HSE06@PBE predicts that a freestanding sheet of SnSiS2Se2 (biaxially strained in plane by +3%) has a calculated band-gap energy of 1.02 eV.

HSE06@PBE predicts that monoclinic Si2CO6 (C2, monoclinic) (under an applied pressure of 2 GPa) has a calculated band-gap energy of 8.57 eV.

Measurements on AgCl (Fm-3m) find a band gap of 3.2 eV (rock-salt, 300 K, indirect). r2SCAN meta-GGA predicts that rock-salt AgCl has a calculated band-gap energy of 1.41 eV.

optB88-vdW predicts that cubic KHgCl3 (Pm-3m, cubic) has a calculated band-gap energy of 0.00 eV.

SCAN predicts that trigonal Ba3SrNb2O9 (P-3m1, trigonal) has a calculated band-gap energy of 3.34 eV.

PBE0 predicts that orthorhombic ordered Sn0.5Si0.5O2 (Cmmm, orthorhombic) has a calculated band-gap energy of 4.34 eV.

DFT (PBEsol) predicts that hexagonal VGaP (P-62m, hexagonal) has a calculated band-gap energy of 0.00 eV.

DFT-LDA gives orthorhombic Nb3WO8 (Cmmm, orthorhombic) (biaxially strained by -1% in the (010) plane) a calculated band-gap energy of 0.00 eV.

DFT (PBE) predicts that K3RbNa4S4 (P-43m) has a calculated band-gap energy of 2.34 eV.

When unstrained LiNbO3 (R3c) is measured, the optical gap is 3.7 eV (298 K). GLLB-SC predicts that ferroelectric LiNbO3 (uniaxial strain ε = +0.8% along [0001]) has a calculated band-gap energy of 6.01 eV.

AM05 gives delafossite CuAlO2 (R-3m, rhombohedral) a calculated band-gap energy of 1.93 eV.

SCAN gives orthorhombic ordered Hf0.5Zr0.5O2 (Pmmn, orthorhombic) a calculated band-gap energy of 4.76 eV.